Computed values

[r²SCAN+rVV10] BaHgSi (space group P6_3/mmc): formation energy = -0.51 eV/atom
[r²SCAN+rVV10] CsTe4 (space group P2_1/c): formation energy = -0.48 eV/atom
[r²SCAN+rVV10] AlHSe (space group C2): formation energy = -0.57 eV/atom
[r²SCAN+rVV10] Cs2NaAs7 (space group P2_1): formation energy = -0.45 eV/atom
[DFT (r2SCAN)] Li3Al2H8(BH4) (space group Cmc2_1): formation energy = -0.24 eV/atom
[DFT (r2SCAN)] MnGa2 (space group P4/mmm): formation energy = -0.16 eV/atom
[DFT (r2SCAN)] MnCoSi (space group P-62m): formation energy = -0.44 eV/atom
[DFT (PBE)] Mo2Ru6H3 (space group P-3m1): formation energy = -0.07 eV/atom
[DFT (PBE)] Ta7Rh3B8 (space group P6/mmm): formation energy = -0.70 eV/atom
[hybrid DFT (HSE06)] KPdRhF6 (space group P4mm): formation energy = -1.84 eV/atom
[DFT (PBEsol)] NaRhSe2 (space group P-3m1): formation energy = -0.71 eV/atom
[r²SCAN+rVV10] KCrTe (space group P4/nmm): formation energy = -0.62 eV/atom
[r²SCAN+U] FeTi2O6 (space group P4_2/mnm): formation energy = -2.58 eV/atom
[DFT (PBE)] rocksalt NaH: formation energy = -0.20 eV/atom; vs expt.: formation enthalpy -56.6 kJ/mol (NaCl type, 298 K)
[DFT (PBEsol)] Ba4SrCdBi4 (space group I222): formation energy = -0.82 eV/atom
[DFT (r2SCAN)] Zr4PtSi4 (space group Amm2): formation energy = -1.06 eV/atom